With rev-vdW-DF2, we obtain for an ordered monolayer of the sulfonic acid C10H5F17O3S (R-SO3H → RSO3* + ½ H2, R = 1H,1H,2H,2H-perfluorodecyl) on pristine W(110) (2.36 molecules per nm², 1 per cell) a no. of gauche bonds in tails of 0 per cell, a number of adsorbate–surface bonds averaged over the molecules of 3 per molecule and an average O–W bond length (molecule–surface) of 2.24 Å.